First-principles data

ordered Ge₀.₄Si₀.₆ (Cm, No. 8), neutral Li interstitial defect (Liᵢ), 30-atom cell by rSCAN (remark: doubtful: the k-points may have missed a band edge, or a crossing of bands) => calculated widest band gap in the vicinity of the Fermi level 0.784 eV, calculated gap between the highest occupied and lowest unoccupied levels 0.000 eV
PdNiGe2 (Pmn21) by DFT (PBEsol) => average DOS within approximately ±0.4 eV of the Fermi level 0.309 states/eV per atom
Al₂NP (112̄0) (P3m1, No. 156), 8.7 Å film by DFT (PBEsol) => electron affinity 4.04 eV
Cd₆SSe₅ (R3, No. 146), Sb-on-Cd substitution (Sb_Cd) (site 1 of 4), 1 in 12 by r2SCAN meta-GGA => a-axis lattice constant 7.494 angstrom, unit-cell parameter c 21.17 angstrom, mean dopant-site bond length (CN = 4) 2.862 angstrom, atomic volume change ΔΩ/Ω_0 1.428 %
Bi₂OSe₂ (1 0 0) (P4/nmm, No. 129), 8.1 Å film by DFT (PBE) => electron affinity 4.40 eV
ordered Ti₀.₅Zr₀.₅O₂ (I4̄m2, No. 119) by DFT (PBEsol) => average high-frequency dielectric constant 5.604, mean long-wavelength refractive index 2.367, birefringence Δn (n_e − n_o) -0.154 [expt.: Ti0.5Zr0.5O2 (Pbcn): refractive index = 2.2 (film, at 500 nm)]
MnMgS₂ (0 1 0) (Cm, No. 8), 5.5 Å film by HSE06 hybrid DFT (remark: not the ground state) => calculated bandgap energy 2.24 eV
Si₄Ge₃C (P4̄3m, No. 215) by DFT (PBE) => mass per unit volume 3.854 g cm⁻³, mean nearest-neighbour (NN) spacing 2.164 angstrom, a-axis lattice constant 5.283 angstrom, mean Ge–neighbor distance (4 nearest neighbors) 2.386 angstrom, mean C–neighbor distance (4 nearest neighbors) 2.031 angstrom
α-PbO2-type SnO₂ (0 0 1), 10.5 Å film by rSCAN => electron affinity 6.52 eV [expt.: SnO2 (P42/mnm): electron affinity = 4.45 eV]
NiPtHf₂Ge₂ (R3m, No. 160) by DFT (PBEsol) => cell volume per atom 17.7 A^3/atom
RuNi (1 1 0) (P4/mmm, No. 123), 5.4 Å film by r2SCAN+rVV10 => calculated bandgap energy 0.00 eV
HfSTe, atomically thin sheet, under +2% of biaxial strain in its plane by DFT (PBE) => a-axis lattice constant 3.875 angstrom, geometric thickness (center to center of the outermost atoms) 3.127 angstrom